Simulation summary

formula & symmetry & functional & volume [Å3/atom] \\
\hline
monoclinic CaLaPtSi & Pm, #6 & PBEsol & 24.2 \\
tetragonal Sr$_{2}$NbO$_{4}$ & I4/mmm, #139 & r2SCAN & 14.6 \\
hexagonal Mg$_{2}$RhSi & P6$_{3}$/mmc, #194 & r²SCAN+rVV10 & 16.6 \\
monoclinic silicon ditelluride & P2$_{1}$/c, #14 & r²SCAN+D3(BJ) & 33.7 \\
Al3InS4 & Pm & PBEsol & 21.0 \\
Sc6Ag5Sn & Immm & r²SCAN+D3(BJ) & 20.0 \\
Sc2InN3 & Pmmn & PBEsol & 11.6 \\
trigonal NiPtBi$_{2}$ & P$\bar{3}$m1, #164 & PBEsol & 20.8 \\